Q: What does DLPNO-CCSD(T)/CBS//B3LYP-D4 plus ωB97M-V/SMD solvation with no outer waters and a literature proton hydration energy give for [TaO(H$_{3}$SiO$_{4}$)(OH)$_{3}$(H$_{2}$O)]⁻ = [TaO(H$_{2}$SiO$_{4}$)(OH)$_{3}$(H$_{2}$O)]²⁻ + H⁺ (aqueous) (ligand, in any protonation state: silicate) (remark: the same calculation in ωB97M-V/SMD missed its lab check; the method's mean absolute error on like measurements is 4.4 log units)?
A: The acid ionization constant (pK_a) at 25 °C is 15.4.

Q: What does LAK ΔSCF on r2SCAN geometries give for a metal with a share of the trapped electrons at an O vacancy holding one H (charge -1; with two electrons trapped on metals) in amorphous InGaZnO4 of low density (5.24 g/cm³) (remark: not checked against measurements; a learned potential made the glass; some sites may ionize in a larger cell; most sites are probably less stable than at charge +1)?
A: The 1-sigma scatter of the Ga 2p core-electron binding energy shift (ΔCEBE) across 11 sites where the atom concerned is gallium is 0.25 eV and the 1-sigma scatter of the Zn 2p core-electron binding energy shift (ΔCEBE) across 11 sites where the atom concerned is zinc is 0.35 eV.

Q: What does HISS give for Tc at the Si position (TcSi) in alpha-quartz SiO$_{2}$ (total magnetic moment 3 μB for q = -2 and 4 μB for q = -3, metastable configuration at q = -2) (remark: an unsure charge correction; such barriers missed their lab check, and real ones can be far lower)?
A: The classical thermal barrier for electron capture from the 1D configuration-coordinate model, starting charge state -2 is 0.03 eV and the ΔE$_{b}$ for e⁻ capture (Marcus), initial charge state -2 is 0.03 eV.

Q: What does HSE06 on r2SCAN geometries give for an O atom (bonded to 4 In; 2.87 Å from the defect) at interstitial H (charge +1; as a hydroxyl; nearest metals In at 2.7 Å, In at 2.7 Å, In at 2.8 Å, In at 2.9 Å and In at 3.0 Å) in amorphous indium gallium oxide with an atomic In:Ga ratio of 3:1 (remark: such values missed their lab check; a learned potential made the glass; includes a lasting rearrangement of the glass)?
A: The ¹⁷O QCC (C_Q) is -3.35 MHz.

Q: What does PBEsol on HSE06 geometries give for a vacancy of O next to a vacancy of Y in cubic Y2O3 (Ia-3) (charge 0, spin 1/2, on the Y site with 6 O at a mean 2.28 Å, about C1 symmetry, nucleus: Y with 6 O at 2.12 to 2.39 Å, 2.39 Å from the atom with the most spin) (remark: this charge is never the stable one; the isotropic part lacks core polarization)?
A: The isotropic hyperfine constant a of yttrium-89 is 4.59 MHz and the ⁸⁹Y uniaxial hyperfine constant (A∥ − a$_{iso}$)/2 is 0.15 MHz.

Task: estimate the HISS result for the Ga-vacancy pair (GaSi–VSi) in 4H-SiC (h-site Si next to h-site Si, N↑ − N↓ equivalent to 1 μB with defect charge 0 and 2 μB with defect charge -1, not the ground-state form but a metastable one at charge -1) (remark: the same atoms are lower as another defect; may be a broken-symmetry spin state; the spin is unsure; the pair isn't bound at some charges; this method missed its lab check).
Answer: acceptor ionization energy (-1/0) 0.84 eV and (-1/0) acceptor level below the conduction band 2.84 eV

Q: What does r2SCAN+rVV10 give for a shorted capacitor of polar (Pca21) HfO2 (001) between Si-ended MoSi2(001) electrodes (8 cation planes thick, tetragonal MoSi2 strained to fit the film, abrupt single-domain model, polarization counted from cubic fluorite, polarized from bottom to top, with one O moved from the film's outermost layer into the electrode at the top interface, one per 52 Å², neutral cell, planes counted from the interface that the polarization points away from) (remark: not checked against measurements)?
A: The change in band position relative to the Fermi level in cation plane 1 on introducing the defect is -0.12 eV, the change in band position relative to the Fermi level in cation plane 2 on introducing the defect is -0.25 eV, the change in band position relative to the Fermi level in cation plane 3 on introducing the defect is -0.35 eV, the change in band position relative to the Fermi level in cation plane 4 on introducing the defect is -0.45 eV, the change in band position relative to the Fermi level in cation plane 5 on introducing the defect is -0.54 eV and the change in band position relative to the Fermi level in cation plane 6 on introducing the defect is -0.62 eV.

Task: estimate the HSE result for Bi on Ti's site in anatase TiO2 (I41/amd) (net spin 1 μB at charge 0 and 0 μB at charge -1) (remark: one charge is never the lowest (negative U)).
Answer: mass-weighted lattice relaxation ΔQ between the 0 and -1 charge states 1.56 amu^½ Å and maximum atomic displacement between charge states 0 and -1 0.12 Å

Q: What does LDA on r2SCAN+rVV10 geometries give for a freestanding (101)-oriented tetragonal HfO$_{2}$ (P42/nmc) thin film with a thickness of 6 cation layers (indexed on a 3.6 × 3.6 × 5.2 Å cell, with 2 H2O taken up on each face, doped with 2 Gd for Hf and 1 O vacancy per 45 Å² cell, dopants in the second cation layer at the face with the lower vacuum level before doping) (remark: not checked against measurements; sensitive to the arrangement of H)?
A: The dopant-induced change in the vacuum energy difference across the slab (surface with higher E$_{vac}$ before doping minus the opposite surface) is 1.06 eV.

Task: estimate the r2SCAN+rVV10 result for planar-constrained hexagonal h-AlN with 33.3% of the cations replaced by Y (epitaxially strained to the (0001) plane of the wurtzite phase at -1% biaxial strain, single Al$_{32}$Y$_{16}$N$_{48}$ SQS).
Answer: mean Al charge state from Bader partitioning, positive for electron loss 2.49 e, mean Y charge state from Bader partitioning, positive for electron loss 1.95 e and mean N charge state from Bader partitioning, positive for electron loss -2.31 e

Task: estimate the r2SCAN+rVV10 result for a surface O atom (bonded to 2 Hf, and to Hf of the adsorbate; 0.1 Å above the adsorbate-free surface's top heavy atom; one of 2 alike) beside intact adsorbed HfCp(NMe2)3 on bare m-HfO$_{2}$(001) surface (adsorbed at an areal density of 0.95/nm²) (remark: the surface is metastable, as it has a lower form; partly dissociated, with a bond stretched by over 18%; a bond of the surface opens).
Answer: min. O-Hf bond distance 2.00 Å, d$_{max}$(O–Hf) 2.21 Å and d(O–Hf_ads) 2.20 Å

Q: What does HSE06 on r2SCAN geometries give for an In atom (bonded to 5 O; 2.63 Å from the defect) at an O vacancy (charge +2; the missing O was bonded to 2 In and 1 Ga; nearest metals Ga at 2.0 Å, In at 2.2 Å, In at 2.6 Å, In at 3.0 Å and Ga at 3.4 Å) in amorphous indium gallium oxide with an atomic In:Ga ratio of 2:1 (remark: such values missed their lab check, which had only other elements; a learned potential made the glass; the sign means little, as η is near 1)?
A: The quadrupole coupling constant C_Q of ¹¹⁵In is -393 MHz.

Q: What does RPBE//r2SCAN+rVV10 give for the reaction As (adatom) + P (top layer) → As (top layer) + P (adatom) (an adatom's exchange into the top layer) on clean GaP(110) (1.25 nm² cell) (remark: not checked against measurements)?
A: The activation barrier is 0.92 eV and the reverse barrier is 0.59 eV.

Task: estimate the LAK on r2SCAN geometries result for a Zn atom (bonded to 4 O; 3.75 Å from the defect) at interstitial H (charge -1; as a hydroxyl; nearest metals Zn at 2.4 Å, Zn at 2.6 Å, Zn at 2.7 Å, Zn at 2.9 Å and Zn at 3.0 Å) in amorphous indium zinc oxide with an atomic In:Zn ratio of 1:5 (remark: such values missed their lab check; a learned potential made the glass; it may ionize in a larger cell; metals trap two of the electrons, and in HSE06 such forms are almost never as stable as charge +1).
Answer: ⁶⁷Zn quadrupolar coupling constant C_Q 23.3 MHz

Task: estimate the PBEsol ΔSCF on r2SCAN geometries result for the F-Sc pair (FO–ScHf) in ordered Hf$_{0.5}$Zr$_{0.5}$O$_{2}$ (No. 7) (polar orthorhombic phase, Hf and Zr in alternate (001) planes, charge 0, on the O site with 2 Hf at 2.04 to 2.13 Å and 1 Zr at 2.17 Å, atom: Sc with 6 O at 2.11 to 2.31 Å and 1 F at 2.15 Å, part of the defect) (remark: such values missed their lab check, which had only other elements).
Answer: Sc 2p binding energy minus that of scandium substituting for hafnium in charge state -1 0.35 eV

Q: What does ωB97X-D3(BJ) give for an intermediate of the gas-phase ligand exchange MoCp2Cl2 + Al(CH3)3 → Mo(CH3)Cp2Cl + Al(CH3)2Cl (singlet, whose only reacting bonds are the old Al-C and the new Al-Cl, off the path) (remark: spin-contaminated)?
A: The S − S(separated reactants) at 298 K and 1 bar is -174.3 J/(mol K), the sum of Hirshfeld charges on the atoms of the first reactant is 0.45 e and the magnitude of the summed atomic spin populations of the first reactant is 0.00.